## a-InGaZnO (In:Ga:Zn = 2:2:1), O atom (bonded to 1 In and 2 Ga at 1.79 to 2.20 Å), defect-free, quenched sample 1
HSE06 on r2SCAN geometries results
remark: such values missed their lab check; a learned potential made the glass
electric quadrupole coupling constant C_Q of the O-17 nucleus: 5.21 MHz